When the recoil ejection of O from the surface of α-quartz SiO2(0001) with 9.7 F per nm² (kick along the outward normal to the O atom, which has 2 O-Si bonds to the surface and lies 1.87 Å below the highest atom, 1.44 nm² cell at 0 K) is calculated with DFT (r2SCAN) (remark: on a coarse k-mesh that may miss the band edges), the calculated band gap of the slab (before the kick) is 6.63 eV.

When the recoil ejection of SiF from the surface of Si(111), with one F on each top Si atom (kick along the outward normal to the group SiF as a whole, which has 3 Si-Si bonds to the surface and whose Si lies 1.61 Å below the highest atom, 1.15 nm² cell at 0 K) is calculated with DFT (r2SCAN) (remark: on a coarse k-mesh that may miss the band edges), the calculated band gap of the slab (before the kick) is 1.34 eV.

We ran DFT (r2SCAN) on BaF2 (110) (Fm-3m) (fluorite-type structure, 15.3 Å slab, with a stepped cut in a cell of 4.38 × 12.39 Å) (remark: on a k-mesh that may miss the band edges) and found that its calculated band gap of the slab (with its surface states) is 6.61 eV.